Simulation summary

At the DFT-LDA level, La2SiGe (P21/m) (remark: doubtful: it includes the strain energy of another functional's geometry) shows a LaGe–LaSi mixing energy (Cmcm endmembers as reference) of 8.657 meV/atom.